First-principles data

## Na substituting for Zn at the 180° domain wall on (21-30) in wurtzite ZnO, an IDB* with a kink every 2½ cells, whose step moves those kinks, charge -1, one defect per 89 Å² of wall
r2SCAN on r2SCAN+rVV10 geometries results
remark: not checked against measurements; uncorrected for its images' field, which can attract the wall
barrier to the wall stepping through the defect in the more favourable direction: 0.398 eV
migration barrier for the domain-wall step through the defect, harder direction: 0.402 eV
maximum cumulative energy rise as the domain wall passes the defect, easier direction: 0.612 eV
overall barrier to wall passage through the defect, higher-barrier direction: 0.657 eV

## wurtzite GaN with a nitrogen vacancy at a 180° domain wall on the (11-20) plane, the armchair inversion boundary, charge +1, one defect per 114 Å² of wall, wall moving held flat
r2SCAN+rVV10 results
remark: not checked against measurements; uncorrected for its images' field, which can attract the wall
barrier to the wall stepping through the defect in the more favourable direction: 1.971 eV
migration barrier for the domain-wall step through the defect, harder direction: 1.971 eV
maximum cumulative energy rise as the domain wall passes the defect, easier direction: 2.573 eV
overall barrier to wall passage through the defect, higher-barrier direction: 2.573 eV

## Hf substituting for Zn at the 180° domain wall on (21-30) in wurtzite ZnO, an IDB* with a kink every 2½ cells, whose step moves those kinks, charge +2, one defect per 89 Å² of wall
PBEsol on r2SCAN+rVV10 geometries results
remark: not checked against measurements; uncorrected for its images' field, which can attract the wall
barrier to the wall stepping through the defect in the more favourable direction: 0.101 eV
migration barrier for the domain-wall step through the defect, harder direction: 0.103 eV
maximum cumulative energy rise as the domain wall passes the defect, easier direction: 0.770 eV
overall barrier to wall passage through the defect, higher-barrier direction: 0.771 eV

## N in place of O at the 180° domain wall on (010) in polar orthorhombic (Pca21) HfO2, with the tetragonal pattern reversed and the polar layers in register, which is locally Pbca, at -2% biaxial strain across the polar axis, charge -1, defect at (0.25, 0.75, 0.25) of the non-polar parent's cell, 3-fold O site, one defect per 52 Å² of wall, wall moving with oxygen crossing the cation plane
HSE06 on r2SCAN+rVV10 geometries results
remark: not checked against measurements; uncorrected for its images' field, which can attract the wall
barrier to the wall stepping through the defect in the more favourable direction: 0.824 eV
migration barrier for the domain-wall step through the defect, harder direction: 0.865 eV
maximum cumulative energy rise as the domain wall passes the defect, easier direction: 0.876 eV
overall barrier to wall passage through the defect, higher-barrier direction: 0.911 eV